DFT results

Q: What does r2SCAN meta-GGA give for V-doped 3C-SiC (F-43m, 7.6×10²⁰ cm⁻³, 1.56% of Si sites substituted) (periodic array of neutral dopants, at the undoped r2SCAN lattice, site symmetry -42m, no spin-orbit coupling) (remark: not checked against measurements; another form is close in energy, and other methods may prefer it)?
A: The computed band center of the majority-spin V d states within the gap relative to E_VBM is 1.22 eV, the computed bottom of the majority-spin V d level in the gap, above the valence band edge is 1.15 eV, the computed maximum energy of the majority-spin V d-derived gap states above the VBM is 1.28 eV, the occupancy of the majority-spin in-gap V d level is 100 % and the localisation on the V atom of the majority-spin in-gap V d band is 82 %.

Task: estimate the r2SCAN meta-GGA result for V-substituted InGaZnO4 (R3m, 11.1% of the In sublattice, 1.4×10²¹ cm⁻³) (crystal with Ga and Zn in separate layers, periodic array of neutral dopants, at the undoped r2SCAN lattice, site symmetry m, no spin-orbit coupling) (remark: not checked against measurements; another form is close in energy, and other methods may prefer it; the relaxation didn't fully converge).
Answer: computed band center of the majority-spin V d states within the gap relative to E_VBM 1.54 eV, computed bottom of the majority-spin V d level in the gap, above the valence band edge 1.47 eV, computed maximum energy of the majority-spin V d-derived gap states above the VBM 1.61 eV, occupancy of the majority-spin in-gap V d level 100 % and localisation on the V atom of the majority-spin in-gap V d band 86 %